Calculations on the first transition state in the aqueous cleavage of the In-O bond of In(OH)2(H2O)-OZn(OH)(H2O)2 (a cluster model of an oxide of In, Ga, Zn or Sn, such as IGZO or ITO) by HF2⁻ (3 further explicit waters, etchant at 1 mol/L, a path on which the metal first binds the new group; at this point: In-F forms) with B3LYP-D4/C-PCM yield an In(central)–O(leaving) bond length of 2.120 Å, an imaginary frequency (absolute value) of 56 1/cm, a forming In–F bond distance of 3.108 Å and a ∠(incoming group···central atom–leaving group) of 157 deg.